First-principles data

- HZO (Pc), fluorine–aluminum defect pair (F_{O}–Al_{Zr}), ordered alloy, lowest-energy configuration for each charge state: DFT-HSE06 (remark: not checked against measurements) trace of the relaxation volume tensor for q = -2, EF at the VBM 2.8 Å³, relaxation volume of the defect with charge -2, electron chemical potential at the CBM -0.7 Å³, strain derivative of the defect formation energy, dE_f/dε, for biaxial tension in the (001) plane, q = -2, EF at the VBM -11 meV/%, dE_f/dε (uniaxial stress ∥ [100], tensile ε > 0, q = -2, EF = E_VBM) 10 meV/%
- tetragonal hafnium silicate (I4_1/amd), nitrogen–fluorine defect pair (N_{O}–F_{O}), minimum-energy configuration at every charge state: DFT-r2SCAN (remark: the pair may not be bound; not checked against measurements) trace of the relaxation volume tensor for q = +2, EF at the VBM 3.4 Å³, relaxation volume of the defect with charge +2, electron chemical potential at the CBM 11.3 Å³, strain derivative of the defect formation energy, dE_f/dε, for biaxial tension in the (001) plane, q = +2, EF at the VBM -4 meV/%, minimum ∂E_form/∂ε over orientations, uniaxial tension along [100] with lateral relaxation, charge state +2, Fermi level at Ev -8 meV/%, maximum strain derivative of the defect formation energy over orientations, uniaxial tension along [100], charge state +2, Fermi level at the VBM 4 meV/%
- wurtzite AlN (P63mc), S on N's site next to S on N's site, in its lowest form at each charge: DFT-r2SCAN (remark: the pair may not be bound; not checked against measurements) trace of the relaxation volume tensor for q = +1, EF at the VBM 27.1 Å³, relaxation volume of the defect with charge +1, electron chemical potential at the CBM 33.8 Å³, strain derivative of the defect formation energy, dE_f/dε, for biaxial tension in the (001) plane, q = +1, EF at the VBM -391 meV/%, minimum ∂E_form/∂ε over orientations, uniaxial tension along [100] with lateral relaxation, charge state +1, Fermi level at Ev -140 meV/%, maximum strain derivative of the defect formation energy over orientations, uniaxial tension along [100], charge state +1, Fermi level at the VBM -138 meV/%
- theta-alumina, vacancy–magnesium defect pair (Va_{O}–Mg_{Al}), minimum-energy configuration at every charge state: DFT-HSE06 (remark: not checked against measurements) trace of the relaxation volume tensor for q = +1, EF at the VBM 5.3 Å³, relaxation volume of the defect with charge +1, electron chemical potential at the CBM 12.5 Å³, strain derivative of the defect formation energy, dE_f/dε, for biaxial tension in the (001) plane, q = +1, EF at the VBM -19 meV/%, dE_f/dε (uniaxial stress ∥ [100], tensile ε > 0, q = +1, EF = E_VBM) 2 meV/%
- wurtzite gallium nitride, fluorine–manganese defect pair (F_{i}–Mn_{Ga}), minimum-energy configuration at every charge state: DFT-HSE06 (remark: not checked against measurements) trace of the relaxation volume tensor for q = +1, EF at the VBM 6.2 Å³, relaxation volume of the defect with charge +1, electron chemical potential at the CBM 12.3 Å³, strain derivative of the defect formation energy, dE_f/dε, for biaxial tension in the (001) plane, q = +1, EF at the VBM -154 meV/%, minimum ∂E_form/∂ε over orientations, uniaxial tension along [100] with lateral relaxation, charge state +1, Fermi level at Ev -58 meV/%, maximum strain derivative of the defect formation energy over orientations, uniaxial tension along [100], charge state +1, Fermi level at the VBM -41 meV/%
- zinc-blende gallium phosphide (F-43m), magnesium–cadmium defect pair (Mg_{Ga}–Cd_{Ga}), minimum-energy configuration at every charge state: DFT-r2SCAN (remark: the pair may not be bound; not checked against measurements) trace of the relaxation volume tensor for q = -2, EF at the VBM 16.5 Å³, relaxation volume of the defect with charge -2, electron chemical potential at the CBM 22.6 Å³, biaxial strain coefficient of the defect formation energy ((001) plane, tensile positive), lowest value over all orientations, charge state -2, Fermi energy at the valence-band edge -111 meV/%, biaxial strain coefficient of the defect formation energy ((001) plane, tensile positive), highest value over all orientations, charge state -2, Fermi energy at the valence-band edge -90 meV/%, minimum ∂E_form/∂ε over orientations, uniaxial tension along [110] with lateral relaxation, charge state -2, Fermi level at Ev -55 meV/%, maximum strain derivative of the defect formation energy over orientations, uniaxial tension along [110], charge state -2, Fermi level at the VBM -39 meV/%
- diamond cubic Si (Fd-3m), In on Si's site next to interstitial Fe, in its lowest form at each charge: DFT-HSE06 trace of the relaxation volume tensor for q = +1, EF at the VBM 18.4 Å³, relaxation volume of the defect with charge +1, electron chemical potential at the CBM 15.5 Å³, biaxial strain coefficient of the defect formation energy ((001) plane, tensile positive), lowest value over all orientations, charge state +1, Fermi energy at the valence-band edge -154 meV/%, biaxial strain coefficient of the defect formation energy ((001) plane, tensile positive), highest value over all orientations, charge state +1, Fermi energy at the valence-band edge -116 meV/%, minimum ∂E_form/∂ε over orientations, uniaxial tension along [110] with lateral relaxation, charge state +1, Fermi level at Ev -80 meV/%, maximum strain derivative of the defect formation energy over orientations, uniaxial tension along [110], charge state +1, Fermi level at the VBM -29 meV/%
- cubic diamond (carbon), carbon–aluminum defect pair (C_{i}–Al_{C}), minimum-energy configuration at every charge state: DD-r2SCAN Ω_rel at q = 0 19.0 Å³, biaxial strain coefficient of the defect formation energy ((001) plane, tensile positive), lowest value over all orientations, charge state 0 -1283 meV/%, maximum dE_f/dε over defect orientations for biaxial tensile strain in the (001) plane, charge state 0 -716 meV/%, dE_f/dε for uniaxial stress ∥ [110] (ε > 0 in tension, q = 0, min. over orientations) -677 meV/%, maximum ∂E_form/∂ε over orientations, uniaxial tension along [110] with lateral relaxation, charge state 0 -300 meV/%